Calculations on trigonal Ca₂Al₂Te₅ (space group P-3m1, #164) with r²SCAN+D3(BJ) yield a hole eff. mass (directional harmonic avg.) of 0.497 m₀.